3C-SiC (F-43m), W(Si), defect charge +1, spin moment 1 μB, phonon-electron scattering not included; r2SCAN + T-matrix and Boltzmann transport (remark: this method missed its lab check on dopants that give free carriers; the defect's scattering is probably a little low; leaves out scattering by the defect's spin or reorientation; the force constants are rough); phononic thermal conductivity at room temperature with 1 × 10¹⁷ defects per cubic centimeter 497 W/mK; phonon heat conductivity for 1 × 10¹⁸ defects per cubic centimetre at room temperature 454 W/mK; lattice thermal conductivity κl (300 K, 1e19 defects/cm³) 333 W/mK; κph (T = 300 K, N_def = 1 × 10²⁰ cm⁻³) 149 W/mK
one Ag adatom at the A step of Ir(111), the step with a square microfacet; DFT-PBEsol; step attachment energy at the ascending step edge, relative to the terrace (negative if bound to the step) -0.782 eV
Si(111) surface with each topmost Si atom capped by a single OH, etch step (*Si)3Si(OH) + HF(g) + H2O(g) → (*Si)3SiF + H2O(g) + H2O(g) (HF replacing OH, with H2O as the proton's relay), in-plane cell area of 1.15 nm²; HSE06-D3(BJ)//r2SCAN+rVV10 with a ωB97M-V cluster correction (remark: r2SCAN+rVV10 missed its lab check on barriers; a higher saddle may lie on the way); activation energy from the adsorbed state 0.91 eV; E(TS) − E(separated reactants) -0.62 eV; transition-state energy relative to the adsorbed products 0.78 eV; overall activation barrier including desorption (largest uphill energy difference from any state to a later one) 1.23 eV
β-PbF2(111) surface, reaction PbCl* + F* + HCl(g) → PbCl2* + HF(g) at a top Pb atom (originally bonded to 7 F), cell area 1.35 nm²; rev-vdW-DF2//r2SCAN+rVV10 (remark: not checked against measurements; may include a rearrangement of the surface); reaction energy for uptake of the ligand -0.30 eV
amorphous In-Ga-O with In:Ga = 1:2, O atom (bonded to 2 In and 1 Ga; 3.41 Å from the defect) at an O vacancy holding one H (charge +1; as H on metal; the missing O was bonded to 2 Ga; nearest metals Ga at 1.8 Å, Ga at 2.0 Å, Ga at 2.7 Å, In at 3.3 Å and In at 3.6 Å); HSE06 on r2SCAN geometries (remark: such values missed their lab check; a learned potential made the glass); ¹⁷O quadrupolar coupling constant C_Q 5.67 MHz
interstitial O near the interface of SiO2 on Si(001), 1.3 Å into the Si from interface 1, bonded to 2 Si at charge 0; DFT-HSE06 (remark: one site in one model); net spin magnetic moment in charge state 0 0.00 μB; length of the shortest bond formed by the O atom, with Si, charge state 0 1.612 Å; IAO charge of the O atom, charge state 0 -0.90 e
Ge monovacancy in the vicinity of the Si0.75Ge0.25(001)/SiO2 interface with Si0.75Ge0.25 epitaxially strained to Si, 6.1 Å from interface 2 on the Si0.75Ge0.25 side, at a site with 1 Ge and 3 Si nearest neighbours; DFT-r2SCAN (remark: one site in one model; a nearby site is lower; a lower state of another sort isn't counted; not converged with the cell's size; the same calculation in HSE06 missed its lab check); effective correlation energy U (negative for negative-U behavior), charge state 0 0.39 eV; effective correlation energy U (negative for negative-U behavior), charge state -1 0.37 eV; effective correlation energy U (negative for negative-U behavior), charge state -2 0.51 eV
reaction of WO(NH2)2Cl2 with NH3 to form WO(NH2)3Cl and HCl in the gas phase; PW6B95-D3(BJ)//ωB97X-D3(BJ) (remark: the same calculation in ωB97M-V missed its lab check on transition metals' reaction enthalpies); enthalpy change of the reaction at 298 K 33.1 kJ/mol
gas-phase dissociation AsMe2(NiPr2)⁺ → AsMe(NiPr2)⁺ + CH3; ωB97M-V//ωB97X-D3(BJ) (remark: not checked against measurements; the ion is at best metastable); dissociation energy D_0 1.59 eV
an N vacancy near the interface of pseudomorphic Al0.25Ga0.75N on GaN(0001), 1.6 Å into the GaN from interface 1, the Ga face, (0001), of GaN against Al0.25Ga0.75N, total charge +2, reaction: H in the N vacancy → the vacancy + H on a nearby anion; DFT-HSE06 (remark: one path at one site in one model; an end point may not be fully relaxed; not checked against measurements); ETS − EIS 2.34 eV; reverse reaction barrier 0.99 eV; EFS − EIS 1.35 eV
otherwise clean GaN(10-10) with one Si placed in the nearest top site of like kind that is not bonded to the site, reaction CH3* + H* → CH4(g) (recombinative desorption) at two bonded surface atoms (Ga-CH3 and N-H), surface supercell of 1.32 nm²; r2SCAN+rVV10; R(C-H) in the transition-state geometry, new bond 1.37 Å; TS bond length of the Ga–C bond that is cleaved 2.18 Å; TS bond length of the N–H bond that is cleaved 1.46 Å; lower bound on the imaginary frequency of the transition state 1512 1/cm
polar Pca2₁ phase of HfO2 with 6.25 cat.% Lu and compensating vacancies on 1.56% of O sites, (111) film, -2% epitaxial strain, one Hf30Lu2O63 SQS supercell; r2SCAN+rVV10; average Born effective charge of Lu 3.85 e; average Born effective charge of Hf 5.17 e; average Born effective charge of O -2.59 e
amorphous SiO2 surface with OSiMe3 and OH densities of 2.1 and 2.1 nm⁻², respectively, C atom (in C4H8O; bonded to 3 H and C) of reacted butanal (turned into C5H11O (with CH3 from the slab, on Si)), θ = 0.69 nm⁻²; HSE06 ΔSCF on r2SCAN+rVV10 geometries (remark: its lab check passed, but had no case like this; one small patch, and a learned potential made the glass; the surface is metastable, as it has a lower form; other products may be lower); EB(C 1s) (adsorbate-free surface E_vac = 0, calibrated to one experimental line) 289.51 eV
Sc/Cl co-doped o-Hf0.5Zr0.5O2 (nonpolar Pbcn, Sc on 6.25% of cation sites, Cl on 3.12% of anion sites), zero external stress, random alloy modelled by one Hf15Zr15Sc2O62Cl2 SQS; HSE06 on r2SCAN+rVV10 geometries (remark: not checked against measurements); theoretical energy band gap (counting any defect levels) 6.04 eV
a bilayer of GaSe-type Ga2SSe (S-Ga-Ga-Se from the bottom) on GaSe-type Ga2SSe (Se-Ga-Ga-S from the bottom) in AbbA BaaB stacking, sites lettered from the bottom, anions in capitals; optB86b-vdW (remark: not checked against measurements); theoretical energy band gap 1.78 eV
attack by H2O2, with retention of its O–O bond, that ruptures the In–O bond of an InF2(H2O)-OIn(OH)2(H2O) cluster representing In2O3 in aqueous medium, 1 M etchant, 3 more waters treated explicitly, bond from the metal to the incoming group forms first; ωB97M-V/SMD//B3LYP-D4 (remark: this method missed its lab check; includes the metal's uptake of water; the metal may hold too few waters; forms with a further bridge, which can be much lower, were left out); electronic energy of the pre-reaction complex with respect to the separated reactants -150.5 kJ/mol; electronic energy of TS1 (In–O bond formation) relative to the isolated reactants -120.0 kJ/mol; ΔE_elec(separated reactants → IM1, bond unbroken, new metal-bound group other than H2O) -143.3 kJ/mol; electronic energy of the second transition state (hydrogen transfer) with respect to the isolated reactants -126.6 kJ/mol; relative electronic energy of intermediate 2 with the bond uncleaved and a new ligand other than water at the metal center (separated reactants = 0) -142.0 kJ/mol; electronic energy of the post-reactive complex measured from the reactants at infinite separation -120.4 kJ/mol
amorphous In-Ga-Zn oxide (In:Ga:Zn = 1:4:1), O atom (bonded to 1 In, 1 Ga and 1 Zn; 2.57 Å from the defect) at interstitial H (charge +1; as a hydroxyl; nearest metals Ga at 2.4 Å, Ga at 2.6 Å, In at 2.6 Å, Zn at 2.8 Å and In at 3.3 Å); DFT-r2SCAN (remark: not checked against measurements; a learned potential made the glass; includes a lasting rearrangement of the glass; without the cell's charged background, about 0.2 eV higher per unit of positive charge; with the core hole its sign may differ); initial-state O 1s core-level shift (CLS) from the mean O binding energy in the defect-free film -1.09 eV; O 1s BE shift (initial state only, same atom, defective minus pristine) 0.01 eV
Sb-doped CdTe (F-43m, 4.5×10²⁰ cm⁻³, 3.12% of Te sites substituted), periodically arranged neutral impurities, cell dimensions from r2SCAN+rVV10 for the undoped crystal, no spin-orbit interaction; HSE06 on r2SCAN geometries (remark: not checked against measurements); hole–dopant coupling strength (RMS matrix element × cell volume, Δk = 0.48 Å⁻¹, 0.18 eV from the VBM) 160 eV Å³
an SnS-type monolayer of SiGeSeTe (Si and Se above, Ge and Te below), relaxed from a polar start; r2SCAN+rVV10 (remark: not checked against measurements; the polarization's branch is taken from another method; another form is lower than the polar one); in-plane P_2D 507 pC/m; cation effective charge over the full polar displacement 5.1 e
Ru(10-10) with 1.1 Cl/nm² on the terrace, etch step *RuO2Cl + *Cl → RuO2Cl2(g) (the Ru is an adatom, and takes Cl from the terrace), cell area 0.92 nm²; transition-state theory on RPBE//r2SCAN+rVV10 (remark: not checked against measurements; its electronic state is in doubt; r2SCAN+rVV10's magnetism here may be an artefact; the products lie above the transition state); log10(k/s⁻¹) for barrier crossing at 25 °C 3.8; log10(k/s⁻¹) for barrier crossing at 250 °C 7.6; log10(k/s⁻¹) for barrier crossing at 600 °C 9.6
HF2⁻ attack on a MoO2(OH)-OMoO2OH cluster representing MoO3 with Mo–O bond rupture in aqueous medium, 1 M etchant, 4 more waters treated explicitly, bond from the metal to the incoming group forms first; LC-ωPBE-D3(BJ)/SMD//B3LYP-D4 (remark: this method missed its lab check; the metal has fewer neighbors than in many solids, so may react far more easily than its film; the metal may hold too few waters; ωB97M-V's barriers on metals are below measured ones; forms with a further bridge, which can be much lower, were left out); effective activation Gibbs energy at 25 °C (maximum rise above the lowest preceding minimum, reactants included) 26.3 kJ/mol; common logarithm of the transition-state theory (TST) rate per bond per second in 1 molar etchant at 25 °C 8.2
S diffusion along the Σ7 (321)[-111] symmetric tilt grain boundary in fcc Rh; DFT-r2SCAN (remark: this method missed its lab check); energy penalty for substitutional occupancy by S relative to its most stable state there 0.00 eV; energy difference between the substitutional S–vacancy pair on Rh sites and the most stable state of S there 0.70 eV; excess energy of interstitial or interstitialcy S over the most favorable S state there 0.14 eV
GaAs(110)-supported Sb_4 cluster (bare support), adsorbed without reacting with the surface; r2SCAN+rVV10 (remark: this method missed its lab check); flat-lying to heaped or upright conversion energy 0.75 eV
the intermediate in the aqueous cleavage of the Si-H bond of SiH(SiH3)2-H (a cluster model of silicon) by HF, 6 further explicit waters, etchant at 1 mol/L, associative path; at this point: adduct; ωB97M-V/SMD//B3LYP-D4; Si-H Wiberg bond order (bond to the leaving group) 0.70; charge of the central Si in Knizia's intrinsic atomic orbital scheme 0.43 e; IAO charge on the leaving H -0.29 e; Wiberg bond order of the new Si–F bond 0.28
P segregated to the coincidence interface between Ir(111) and N-terminated wurtzite AlN(000-1), 0.77 nm² of interface per solute atom, surface cell ratio 4:3, relative rotation 30°, residual AlN strain 1% / 1%; RPBE (remark: the same calculation in r2SCAN missed its lab check; an idealized interface, with no sites tried inside the AlN; the fracture surfaces are metastable; includes a transfer of charge that parted faces wouldn't have); ΔW_sep per solute atom (Rice-Wang), solute on the AlN fracture surface, negative for embrittlement -1.77 eV
adsorbed CuI on the aluminum-terminated (001) surface of θ-phase CuAl2 already carrying 6.8 CH3 per square nanometer, A = 1.46 nm²; rev-vdW-DF2 (remark: the surface itself rearranges; the layer rearranges into a higher form than its reference, and a lower one may exist); net QTAIM charge on the adsorbate -0.82 e; Δφ on adsorption 0.41 eV; maximum harmonic vibrational wavenumber of the adsorbate 273 1/cm
gaseous TaCl5(PH3), name: pentachloro(phosphine)tantalum; binary-encounter-Bethe (BEB) theory on G0W0 levels//ωB97X-D3(BJ) (remark: not checked against measurements); total ionisation cross section σ_ion for 12 eV electrons 0.599 Å²; total ionisation cross section σ_ion for 15 eV electrons 4.07 Å²; total ionisation cross section σ_ion for 20 eV electrons 10.9 Å²; total ionisation cross section σ_ion for 30 eV electrons 19.6 Å²; total ionisation cross section σ_ion for 50 eV electrons 25.9 Å²; total ionisation cross section σ_ion for 70 eV electrons 26.8 Å²
Mn substituting for Al at the coincidence interface of RuAl(110) with Ta-terminated WC-type TaN(0001), most stable site, one solute atom per 1.51 nm², matched at 6:10 surface cells, rotated by 24.7°, TaN strained by 1.6% and -0.5%; DFT-r2SCAN (remark: an idealized interface, with no sites tried inside the TaN); distance between the manganese solute and its closest ruthenium neighbor 2.56 Å; distance between the manganese solute and its closest aluminum neighbor 2.83 Å; Bader charge of solute Mn 0.71 e; Hirshfeld-projected local moment on the Mn impurity atom 3.10 μB; Mn solute Voronoi volume 13.5 Å^3
hexagonal ZnO (P63mc), wurtzite phase, under uniaxial compressive stress in the [2-1-10] direction; RPBE; true stress in compression at 12% strain 16.3 GPa
interstitial F atom beneath the PtSi(011) surface with Si termination, axis convention b < a < c, 10.1 F atoms per nm² (8 per cell), most weakly bound atom in the most stable site within the top 2.37 Å below the surface, other atoms of the layer left on the surface; r2SCAN+rVV10 on rescaled rev-vdW-DF2 geometries (remark: the same calculation in rev-vdW-DF2 missed its lab check on pure metals; the layer reconstructs the surface, and other reconstructions may be lower; metastable, as a structure with a displaced host atom lies lower; reference state: metastable, as a structure with a displaced host atom lies lower); ΔE relative to on-surface F 3.05 eV
reaction Ni(CH2CHCH2)(Cp)* → Ni(CH2CHCH2)* + (Cp)* on Ni/Si-terminated NiSi(111) precovered with 4.3 I per nm², A = 1.16 nm²; harmonic transition-state theory on RPBE//rev-vdW-DF2 (remark: the layer rearranges into a higher form than its reference, and a lower one may exist; any barrier to entering the layer is left out; DFT didn't follow the whole path; may be too fast, as any rise to the separated fragments isn't counted); log₁₀ of the reaction probability per gas-surface collision at 300 °C, without blocking by the layer -21.8
the gas-phase ligand exchange Rh(hfac)(CO)2 + SiH2I2 → RhI(CO)2 + SiH2IOC(CF3)(CHC(CF3)(O)), hfac: hexafluoroacetylacetonate; r2SCAN-D4//ωB97X-D3(BJ) (remark: not checked against measurements; the saddle lies below the separated products); activation enthalpy ΔH‡ at 298 K for the singlet pathway from isolated reactants 74.5 kJ/mol